When an O atom (bonded to 2 Ga and 1 Zn; 2.97 Å from the defect) at an O vacancy (charge 0; the missing O was bonded to 1 In, 2 Ga and 1 Zn; nearest metals Ga at 1.5 Å, Zn at 1.8 Å, In at 2.3 Å, Ga at 2.8 Å and Zn at 3.1 Å) in amorphous multicomponent oxide with In, Ga and Zn cations in a mole ratio of 1:4:1 is calculated with HSE06 on r2SCAN geometries (remark: such values missed their lab check; a learned potential made the glass), the quadrupole coupling C_Q of ¹⁷O is 5.02 MHz. When an O atom (bonded to 4 In; 3.45 Å from the defect) at an O vacancy holding one H (charge -1; as H on metal; the missing O was bonded to 1 In and 3 Zn; nearest metals Zn at 2.2 Å, Zn at 2.2 Å, Zn at 2.2 Å, In at 2.3 Å and Zn at 2.7 Å) in amorphous In-Zn-O with In:Zn = 1:1 is calculated with HSE06 on r2SCAN geometries (remark: such values missed their lab check; a learned potential made the glass; it may ionize in a larger cell; metals trap two of the electrons, and in HSE06 such forms are almost never as stable as charge +1), the quadrupole coupling C_Q of ¹⁷O is 1.51 MHz.